Calculated properties

SiH2(NEt2)2 adsorbed on α-cristobalite SiO2(101) with 2.4 OSiMe3 and 2.4 OH per nm², coverage 0.61 per nm², intact by r2SCAN+rVV10 (remark: one of several forms of this termination) => slab deformation energy 0.05 eV, adsorbate distortion energy 0.05 eV, ΔE$_{int}$ of the deformed adsorbate and slab -0.75 eV, non-local van der Waals contribution to the adsorption energy -0.58 eV